Computed values

* Si0.5Ge0.5(100)-(2×1), with one H on each dimer atom, etch step (*Ge)(*GeH)(*Si)SiF + HF(g) → (*Ge)(*GeH)SiF2 + *SiH (HF breaking the Si-Si back bond), at the Si that starts bonded to F at 1.61, Si at 2.36, Ge at 2.40 and Ge at 2.46 Å, whose 2.36 Å bond breaks, 1.22 nm² cell: HSE06-D3(BJ)//r2SCAN+rVV10 (remark: its k-points omit Γ, so the gap may be too wide; one random arrangement of the alloy) calculated HOMO–LUMO gap of the thin slab before the step, including surface states 2.02 eV, energy of the highest occupied state of the initial slab, referenced to vacuum -5.45 eV, pre-reaction lowest unoccupied energy level of the slab with respect to vacuum -3.44 eV, calculated thin-slab bandgap (transition state, surface states included) 2.09 eV, calculated gap between the highest occupied and lowest unoccupied levels of the thin slab with adsorbed products, including surface states 2.16 eV
* the gas-phase dissociative ionization e⁻ + CF3C≡CF → CF3CC⁺ (rearranged) + F + 2 e⁻, parent molecule: tetrafluoropropyne: CCSD(T)//ωB97X-D3(BJ) thermochemical onset at 0 K 15.73 eV
* low quartz (silica), Pt interstitial (Ptᵢ), in the energetically most favorable arrangement on its migration route: HSE06 (remark: a rival form or path lies close; not checked against measurements) V_rel (q = 0) 25.6 Å^3
* WC (P-6m2), free-standing 1.75 nm thick (11-20) film, 12 atomic layers: RPBE on rescaled r2SCAN geometries (remark: functionals differ widely on its moments; another spin state competes) density of states at the Fermi level 0.258 states/(eV atom)
* SiHF₃* → SiHF₂* + F* on Ni/Si-terminated NiSi(111): harmonic transition-state theory on r2SCAN+rVV10//rev-vdW-DF2 (remark: the same calculation in rev-vdW-DF2 missed its lab check on barriers) log₁₀ of the forward rate constant kf (s⁻¹) at 200 °C 3.6, log₁₀ of the forward rate constant kf (s⁻¹) at 300 °C 5.0, log₁₀ of the forward rate constant kf (s⁻¹) at 400 °C 6.0, log10(k_rev/s⁻¹) at 300 °C, per site at unit coverages -3.5, log10 of the reactive uptake coefficient per gas-surface collision at T = 300 °C -7.9
* a free-standing (011) film of 5 cation layers cut from antipolar orthorhombic (Pbca) Hf0.5Zr0.5O2, indexed on a 10.0 × 5.2 × 5.1 Å cell, Hf and Zr in alternate planes, bare: PBEsol on r2SCAN+rVV10 geometries (remark: not checked against measurements; it may have no barrier to the lower form; only metastable) surface formation energy (mean of both faces) 1.72 J/m2, energy above the bulk monoclinic (P21/c) polymorph 825.3 meV per cation, absolute vacuum-level difference between the two surfaces 0.53 eV
* amorphous indium-gallium oxide (1:5 In:Ga), Ga atom (neighbours O at 1.85, 1.86, 1.90 and 1.92 Å; H at 2.06 Å; nearest metal Ga at 3.00 Å; 2.06 Å from the defect) at an O vacancy holding two H (charge +1; as two H on metals; the missing O was bonded to 1 In and 3 Ga; nearest metals Ga at 2.1 Å, Ga at 2.3 Å, In at 2.3 Å, Ga at 2.9 Å and In at 3.6 Å): LAK on r2SCAN geometries (remark: a learned potential made the glass; the structure isn't a minimum in HSE06; this form is never the stable one in HSE06) integrated s spin density within the atom's PAW sphere -0.007 electrons, l = 1 projected spin population in the atom's PAW augmentation sphere 0.002 electrons, d spin density integrated over the atom's PAW sphere 0.016 electrons
* Zr-alloyed SrTiO₃ perovskite with 1 Zr on the Ti sublattice per 4 formula units, commensurately strained (111) thin film on SrRuO₃, film space group P1: LDA (remark: not checked against measurements; for one orientation of the dopants) strain energy E_strain relative to the zero-stress cell 15.0 meV per formula unit, ½(σ11 + σ22) in the film plane (positive when tensile) -3.6 GPa, applied biaxial strain (positive for tension) -1.12 %
* free pair of neutral molybdenum and lead atoms, lowest electronic state found, classical scattering, repulsive part of the potential, Pb projectile on a stationary Mo target, lab-frame energy: scalar-relativistic r2SCAN (remark: not checked against measurements) Sn(E = 316 eV) 791 eV Å², Sn(E = 948 eV) 1510 eV Å², Sn(E = 3159 eV) 2870 eV Å², Sn(E = 9478 eV) 4800 eV Å²
* partially Br-substituted Si(110):H (one H per top Si atom, 9.6 H nm⁻² exchanged for Br), removal of one surface atom as SiBr2(g), in-plane supercell area: 1.25 nm2: RPBE//r2SCAN+rVV10 (remark: not checked against measurements; a rebuilt layer, which a real surface needn't reach; an upper bound) removal energy at the easiest site found, with any ligands taken from the surface 2.11 eV
* wurtzite-structure ZnO with 4.17% cation-site occupancy by titanium and 4.17% charge-compensating metal-site vacancies, zero external stress, random alloy modelled by one Zn₄₄Ti₂O₄₈ SQS: LDA (remark: the same calculation in HSE06 missed its lab check) calculated VBM–CBM gap (counting any defect levels) 0.84 eV
* InGaZnO₄ (amorphous, quench rate = 270 K/ps), O atom (bonded to 2 In and 1 Ga; 3.73 Å from the defect) at interstitial H (charge +1; as a hydroxyl; nearest metals In at 2.5 Å, Zn at 2.5 Å, Zn at 2.7 Å, Zn at 2.7 Å and In at 2.7 Å): HSE06 on r2SCAN geometries (remark: such values missed their lab check; a learned potential made the glass) electric quadrupole coupling constant C_Q of the O-17 nucleus 6.22 MHz
* gas-phase reaction ZnI2 → ZnI + I: CCSD(T)//PBE0-D3(BJ) bond dissociation enthalpy, ΔH_298 314.7 kJ/mol
* the reaction HF* → F* + H* on W(110): harmonic transition-state theory on RPBE//rev-vdW-DF2 log₁₀ of the forward rate constant kf (s⁻¹) at 200 °C 11.7, log₁₀ of the forward rate constant kf (s⁻¹) at 300 °C 11.7, log₁₀ of the forward rate constant kf (s⁻¹) at 400 °C 11.8, log10(k_rev/s⁻¹) at 300 °C, per site at unit coverages -0.1, log10 of the reactive uptake coefficient per gas-surface collision at T = 300 °C -2.2
* 5-layer stack of MoS2 in AbA CaC AbA BcB CbC stacking, stacking sequence read from the bottom up, capital letters denote anions: rev-vdW-DF2 with spin-orbit coupling (remark: not checked against measurements) calculated VBM–CBM gap 0.90 eV
* amorphous In-Ga-Zn oxide (In:Ga:Zn = 2:1:3), O atom (bonded to 1 In and 2 Zn; 4.00 Å from the defect) at an O vacancy holding one H (charge -1; as H on metal; the missing O was bonded to 1 In, 2 Ga and 1 Zn; nearest metals Ga at 1.3 Å, In at 1.7 Å, Zn at 2.7 Å, Ga at 3.1 Å and Zn at 3.3 Å): HSE06 on r2SCAN geometries (remark: such values missed their lab check; a learned potential made the glass; metals trap two of the electrons, and in HSE06 such forms are almost never as stable as charge +1) electric quadrupole coupling constant C_Q of the O-17 nucleus 5.27 MHz
* AlH3(N(CH3)3) adsorbed on Al/Ni-terminated NiAl(110) precovered with 3.7 (Cp) per nm², periodic surface cell of 1.64 square nanometres: r2SCAN+rVV10//rev-vdW-DF2 (remark: the same calculation in rev-vdW-DF2 missed its lab check on clean surfaces; the clean surface's cell may differ in width) change in adsorbate binding energy from the clean surface (positive = weakened, negative = strengthened) 1.18 eV
* zinc blende boron phosphide, substitutional Mo on the B site (Mo_B), defect charge +1, spin moment 2 μB, concentration 1·10²⁰ cm⁻³, neglecting scattering by free electrons and holes: PBEsol (partly with r2SCAN force constants) + T-matrix and Boltzmann transport (remark: the same calculation in r2SCAN missed its lab check on dopants that give free carriers; leaves out scattering by the defect's spin or reorientation; from a small supercell, whose images affect the defect strongly) phonon thermal conductivity at 300 K with the defect's mass mismatch but unchanged force constants 151 W/(m·K), κL (300 K, defect IFC perturbation only) 167 W/(m·K)
* β-gallium oxide, Si–O complex (Si_Ga–Oᵢ), charge 0, spin 1/2, on the Ga site with 4 O at a mean 1.84 Å, about C1 symmetry, nucleus: Ga with 6 O at 1.93 to 2.12 Å, 2.6 Å from the atom with the most spin: DD-PBE0 on HSE06 geometries (remark: this charge is never the stable one; the isotropic part lacks core polarization) ⁶⁹Ga isotropic hyperfine coupling -21.6 MHz, axial hyperfine coupling constant b of ⁶⁹Ga (with A∥ = a + 2b) -0.52 MHz
* oxygen vacancy (V_O) close to the interface between amorphous Al₂O₃ and amorphous InGaZn₄O₇, 0.4 angstroms inside the Al₂O₃ (amorphous) from interface 2: HSE06 (remark: one site in one model; a metastable level; this method missed its lab check) Et − Ev (+1/0), a-InGaZn₄O₇ 2.21 eV
* m-phase HfO₂(001) contacted on both sides by Ti₃AlC(001), Al on Hf's site (2.8 Å into the monoclinic HfO2(001) from the electrode's outer plane; nearest its centre are Al at 0.0 Å, O at 1.8 Å and O at 1.8 Å) in a stack: PBEsol on r2SCAN geometries (remark: atoms' shifts narrowly missed their lab check; one small model of the interface; the stack's own moments are left out) defect-induced chemical shift of the oxygen 1s binding energy (initial state, one atom, 3rd highest value among 3 environments at 1.8 Å from the defect centre) -0.14 eV, initial-state O 1s binding-energy shift caused by the defect (mean over 2 atoms 1.8 Å from the defect's centre, the 2nd highest in value of 3 sorts there) -0.08 eV, initial-state O 1s core-level shift (CLS) in binding energy due to the defect for a single atom at 1.8 Å from its centre (highest in value of 3 inequivalent sites there) 0.00 eV, initial-state contribution to the defect-induced O 1s binding-energy shift of an atom 3.0 Å from the defect's center -0.68 eV, initial-state contribution to the defect-induced Hf 4f binding-energy shift of an atom 3.1 Å from the defect's center 0.14 eV, initial-state contribution to the defect-induced O 1s binding-energy shift of an atom 3.1 Å from the defect's center -0.46 eV
* clean Cu(111), reaction RuO4 → RuO3* + O* at a full inhibitor layer of HCOOH (bound by HCOOH → CHO2* + ½ H2; 6.7 per nm²), less one molecule per cell,, 1.48 nm² periodic slab model: optB88-vdW//r2SCAN+rVV10 (remark: not checked against measurements; the inhibitors move aside, over an unknown barrier) reaction energy before product desorption, relative to the separated reactants -1.92 eV
* gas-phase reaction Ge(allyl)Cl3 → GeCl3 + allyl: a collision-limit estimate on ωB97M-V//PBE0-D3(BJ) (remark: not checked against measurements) log10(k∞,max/s⁻¹) at 200 °C -9.7, log10(k∞,max/s⁻¹) at 300 °C -4.7, log10(k∞,max/s⁻¹) at 400 °C -1.2
* w-CoO(0001) with a bridging OH density of 5.7 × 10¹⁴ cm⁻² (Co native oxide model), reaction O-H* + MoO2Cl2 → O-MoO2Cl* + HCl at a full inhibitor layer of acetic acid (bound by AcOH + OH* → C2H3O2* + H2O; 5.7 per nm²), less one molecule per cell,, 1.40 nm² periodic slab model: HSE06-D3(BJ)//r2SCAN+rVV10 (remark: not checked against measurements; a higher saddle may lie on the way) transition-state energy relative to the separated reactants -0.94 eV, ΔE‡ (from the adsorbed state) 0.83 eV, shift of the transition-state energy by the inhibitor, inhibited less uninhibited surface, each at its best site 0.58 eV